{"formula": "clean (0001) surface of ruthenium", "case": "reaction Ru(dmbd)(CO)3 → Ru(dmbd)(CO)2* + CO* (Ru(dmbd)(CO)3 = tricarbonyl(2,3-dimethylbutadiene)ruthenium) at a full inhibitor layer of bis(dimethylamino)dimethylsilane (bound by SiMe2(NMe2)2 → SiC6H17N2* + ½ H2; 1.9 per nm²), 1.57 nm² periodic slab model", "xc": "r2SCAN+rVV10", "remark": "the inhibitors move aside, over an unknown barrier", "transition-state Bader charge of the reacting C atom [e]": 0.63}